First-principles data

Within rVV10, BiSe2 in P-1 is found to have a theoretical band gap of 0.3 eV.
Within BEEF-vdW, ScTi$_2$B$_4$ (scandium titanium boride) in Immm is found to have a formation energy from the elements of -0.8 eV atom⁻¹.
CaMgAgY in F-43m was studied in PET-OMat-S (machine-learned potential) (remark: without LO-TO splitting), where its highest phonon wavenumber at q = 0 (without LO–TO splitting) equals 216 cm⁻¹.
Within vdW-DF2, ScSbNi$_2$O$_6$ in R3 ((11$\bar{2}$0) in-plane biaxial strain of -1.5%, no out-of-plane cell relaxation) (remark: not the ground state) is found to have a magnetization M of 0.4 μB/atom.
ordered In$_2$STe$_{1.5}$Se$_{0.5}$ in P1 was studied in r2SCAN (remark: doubtful), where its orientationally averaged effective hole mass (harmonic average) equals 0.507 m0.
the Rh-Ni-Cu compound Rh$_2$NiCu$_4$ in I4/mmm (cell parameters taken from Rh$_2$NiZn$_4$) was studied in HSE06, where its electronic DOS in a window of about ±0.2 eV centered on the Fermi energy equals 0.450 states/eV per atom, its spin polarisation of the electronic states near the Fermi level equals -45.20 % and its largest atomic spin magnetic moment equals 0.976 Bohr magnetons.
VNbO5 in P4/nmm was studied in PBEsol+U+D3(BJ)-ATM, where its elastic stiffness c13 equals 43.56 GPa, its elastic stiffness c33 equals 38.52 GPa, its elastic stiffness c44 equals 30.70 GPa and its ν$_{VRH}$ equals 0.273.
SrZn$_2$As$_2$ (strontium zinc arsenide) in I4/mmm was studied in r2SCAN, where its volume per atom equals 22 Å³ per atom.
Rb5AuO2Te in P4/mmm (on the lattice of K5AuO2Te) was studied in r2SCAN, where its mean distance to the closest neighbouring atom equals 2.559 Å and its average distance from the Rb site to its 2 nearest neighbors equals 2.687 Å.
Within PET-OMat-S (machine-learned potential), the Au-Zn-Al compound Au$_3$Zn$_2$Al in Cmmm (7.5 GPa) (remark: without LO-TO splitting) is found to have a highest phonon wavenumber at q = 0 (without LO–TO splitting) of 268 cm⁻¹.
Within BLYP, the Co-Rh-Al compound Co$_2$RhAl$_3$ in Cmmm (cell parameters taken from Ru$_2$RhAl$_3$) is found to have an electronic DOS in a window of about ±0.2 eV centered on the Fermi energy of 0.628 states/eV per atom.
Within r2SCAN, FrNa2TaO4 in I-42m (remark: doubtful) is found to have an orientationally averaged effective hole mass (harmonic average) of 1.799 m0.